Ag1 Co9 Cu2 [P-1], P-1 atomic arrangement with 67% mixed pairs / DFT-PBEsol / magnetization M: 1.24 μB/atom
Pt7 V1 [Fm-3m], under an applied pressure of 4 GPa / DFT-PBEsol (remark: doubtful) / magnetization M: 0.14 μB/atom
manganese aluminum [Pm-3m], +2.4% (001) biaxial strain, out-of-plane dimension fixed / DFT (LDA) / magnetization M: 0.91 μB/atom
MnFeZrGe2 [I-4m2] / DFT-r2SCAN / magnetization M: 1.01 μB/atom
Cs1 Mn1 O4 Rb2 [I-4] / PBEsol+SOC / magnetization M: 0.25 μB/atom
Fe1 Re7 [Fm-3m], at the lattice parameters of Mn7Fe / LDA (VWN) / magnetization M: 0.00 μB/atom
MnCu2SO6 [R3] / PBEsol+SOC (remark: doubtful) / magnetization M: 0.30 μB/atom
Li1 Ni5 [R32] / MS0 / magnetization M: 0.55 μB/atom
EuCoZn3 [Pm-3m], at 15 GPa / mBEEF (remark: doubtful) / magnetization M: 1.34 μB/atom
TlCrF6 [R-3], -0.75% biaxial strain in the (0001) plane / SOGGA11-X / magnetization M: 0.38 μB/atom
Ni1 Pt1 [P2/m], uniaxial [001] strain of +3% / DFT-HSE06 / magnetization M: 0.69 μB/atom; vs measured: unstrained Ni1 Pt1 (disordered, Fm-3m): saturation moment per atom = 0.25 μB (disordered, vibrating sample magnetometer)
Mo1 Se8 Ti2 Zr1 [P2/m] / mBEEF / magnetization M: 0.17 μB/atom
vanadium dioxide(R), uniaxial [110] strain of -1.5% / DFT-PBEsol / magnetization M: 0.33 μB/atom
Fe3 Ta2 Zr1 [P4/mmm], ferromagnetically ordered / LDA (VWN) / magnetization M: 0.29 μB/atom
Al2 Co1 Ni3 [Pmmm], magnetic ordering: UUD / AM05 / magnetization M: 0.10 μB/atom
Cl1 Co1 H1 O1 [P6_3mc], ferromagnetic alignment / PBEsol+SOC / magnetization M: 0.75 μB/atom
VSe2 [R3m], at 0.5 GPa / r²SCAN+D3(BJ) / magnetization M: 0.33 μB/atom
NaBaVF6 [P312] / sX-LDA / magnetization M: 0.22 μB/atom
Al2 Fe6 O1 [Fm-3m], ferromagnetic alignment / AM05 / magnetization M: 0.84 μB/atom
Cu5 Ni4 [I4/mmm] / r²SCAN+rVV10 / magnetization M: 0.19 μB/atom
Co2 Fe5 Ni1 [R3m], +3.6% (0001) biaxial strain, out-of-plane dimension fixed / DFT-HSE06 / magnetization M: 2.49 μB/atom
Co1 F5 Lu1 [C2/c] / DFT-r2SCAN / magnetization M: 0.43 μB/atom
zircon gadolinium vanadate / DFT-PBEsol / magnetization M: 1.17 μB/atom
La2 Ni17 [R-3m], at the lattice parameters of La2Fe17 / HSE12s / magnetization M: 0.76 μB/atom